Simulation summary

YPt₂Ni₃ (space group P6/mmm), neutral Ni antisite on the Pt site, 36 atoms/cell / r2SCAN meta-GGA (remark: doubtful) / net spin moment of the cell: 11.55 μB
Hf4SiC2 (space group P21/m) / rev-vdW-DF2 / density of states within about 0.4 eV of the Fermi level: 0.412 states/eV per atom
TaCu₃Zn₂ (space group P4/mmm), neutral interstitial H, 24 atoms/cell / HSE06 hybrid DFT / density of states within about 0.4 eV of the Fermi level: 0.280 states/eV per atom
TaNb2Mo3 (space group Amm2) / HSE06 hybrid DFT (remark: doubtful: it includes the strain energy of another functional's geometry) / formation energy: -0.10 eV/atom
CdSn2I6 (space group C2/m), sheet, 1 layer / r²SCAN+D3(BJ) / formation energy: -0.77 eV/atom
Ba₂MgBiO₆ (space group Fm3̄m) / DFT (PBEsol) / density of states within about 0.4 eV of the Fermi level: 0.712 states/eV per atom
Ba2Ca3Ag2 (space group C2/m), (001) surface, 8.8 Å film / HSE12s (remark: doubtful: it includes the strain energy of another functional's geometry) / surface energy: 0.46 J/m2
MgScCrS₄ (space group Imma), neutral Sc antisite on the Mg site, 28 atoms/cell / r2SCAN meta-GGA / mean outward shift of the defect site's first shell of neighbours: -0.004 Å / largest shift of a host atom: 0.041 Å